Calculated properties

Calculations on LuTe [P-6m2, #187] with LDA (remark: without LO-TO splitting) yield an ω_max(Γ) of 164 cm-1.
With AM05, we obtain for As2GaY [P-4m2, #115] (remark: without LO-TO splitting) an ω_max(Γ) of 225 cm-1.
With rVV10, we obtain for SnPtS3Se [Cm] (+2% uniaxial strain along [001]) (remark: without LO-TO splitting) an ω_max(Γ) of 301 cm-1.
Calculations on PbSi2Sn3 [Imm2, #44] (same cell size and shape as Sn3GeSi2) with PBEsol (remark: without LO-TO splitting) yield an ω_max(Γ) of 358 cm-1.
Calculations on STeTi [P-3m1, #164] ((0001) plane strained biaxially by -3%) with r²SCAN+rVV10 (remark: without LO-TO splitting) yield an ω_max(Γ) of 391 cm-1.
Calculations on MgAg4Sn [F-43m] with HSE06 (remark: without LO-TO splitting) yield an ω_max(Γ) of 243 cm-1.
With r2SCAN, we obtain for BPSi2 [I-42d, #122] (under 8 GPa pressure) (remark: without LO-TO splitting) an ω_max(Γ) of 820 cm-1.
Calculations on Pt2Si2Yb [I4/mmm, #139] with r2SCAN (remark: doubtful; without LO-TO splitting) yield an ω_max(Γ) of 425 cm-1.
With PBEsol, we obtain for AgMnO2 [C2/m, #12] ((100) plane strained biaxially by +1%) (remark: not the ground state; without LO-TO splitting) an ω_max(Γ) of 577 cm-1.
With PBEsol, we obtain for tolovkite (IrSbS) [P213] (remark: without LO-TO splitting) an ω_max(Γ) of 355 cm-1.
With SevenNet-l3i5 (machine-learned potential), we obtain for Ba2CuO6Te [I4/mmm, #139] (remark: without LO-TO splitting) an ω_max(Γ) of 631 cm-1.
With PBEsol, we obtain for CaCd2Cs2S4 [C2/m, #12] (ε = +2.4% along [100], all other strain components zero) (remark: without LO-TO splitting) an ω_max(Γ) of 287 cm-1.
With PBEsol, we obtain for ordered Rb0.5K0.5HI2 [I222, #23] (remark: without LO-TO splitting) an ω_max(Γ) of 896 cm-1.
With SevenNet-l3i5 (machine-learned potential), we obtain for Ni2ScZr [Amm2, #38] (remark: without LO-TO splitting) an ω_max(Γ) of 208 cm-1.
Calculations on Y2IrSi [Amm2] (-1% uniaxial strain along [001]) with HSE06 (remark: without LO-TO splitting) yield an ω_max(Γ) of 337 cm-1.
Calculations on Co3Mn [Pm-3m, #221] with r2SCAN (remark: without LO-TO splitting) yield an ω_max(Γ) of 310 cm-1.